| formula | space group | functional | shear elastic modulus [GPa] | Young's modulus E [GPa] | Poisson's ratio ν | density ρ [g cm⁻³] | bulk modulus of elasticity [GPa] | universal elastic anisotropy (A_U) |
|---|---|---|---|---|---|---|---|---|
| SrSnP | P4/nmm | r²SCAN+rVV10 | 26.2 | 66.3 | 0.27 | 4.65 | 47.4 | 2.1 |
| MgIr4Zn8 | I4/mmm | r²SCAN | 56.3 | 148 | 0.32 | 10.9 | 135 | 3.4 |
| CaCuAs2O7 | P21/c | r²SCAN | 40.4 | 104 | 0.29 | 4.30 | 80.5 | 0.75 |
| Co(H2PO4)2·2H2O | P21/c | r²SCAN+U+rVV10 | 26.4 | 68.0 | 0.29 | 2.61 | 47.8 | 0.74 |
| SnW3(PO4)6 | P1 | r²SCAN+U | 39.6 | 96.3 | 0.22 | 4.35 | 55.3 | 2.0 |
| FeInIrO6 | P-31c | r²SCAN+U | 77.5 | 203 | 0.31 | 7.57 | 172 | 0.48 |
| LuFe2Si2 | I4/mmm | r²SCAN | 69.6 | 178 | 0.28 | 7.61 | 133 | 0.91 |
| Y6In2Al | P-62m | r²SCAN | 25.2 | 65.4 | 0.30 | 5.03 | 52.8 | 3.8 |